| crystal | system | theory | remark | initial-state chemical shift of the O 1s binding energy from its mean in the defect-free film [eV] | O 1s binding energy shift in the initial-state approximation, relative to the same atom without the defect [eV] |
|---|---|---|---|---|---|
| amorphous InGaZnO₄ with a low mass density of 5.24 g cm⁻³ | O atom (bonded to 1 In, 1 Ga and 1 Zn; 3.00 Å from the defect) at an O vacancy (charge +2; the missing O was bonded to 1 In, 1 Ga and 1 Zn; nearest metals Zn at 2.2 Å, Ga at 3.0 Å, Zn at 3.4 Å, In at 3.4 Å and Zn at 3.4 Å) | r2SCAN meta-GGA | not checked against measurements; a learned potential made the glass; the structure isn't a minimum in HSE06; includes a lasting rearrangement of the glass; without the cell's charged background, about 0.2 eV higher per unit of positive charge; with the core hole its sign may differ | -0.14 | 0.14 |